[r2SCAN] Ti3Ta3Ge4 in Amm2: nearest neighbours (Ge–Ge) = 2.50 Å, nearest neighbours (Ti–Ge) = 2.57 Å, nearest neighbours (Ta–Ge) = 2.62 Å
[r2SCAN] monoclinic rubidium sodium osmium oxide (Rb3Na2OsO6) in C2/m: nearest neighbours (Os–O) = 1.90 Å, nearest neighbours (Na–O) = 2.43 Å, nearest neighbours (Rb–O) = 2.70 Å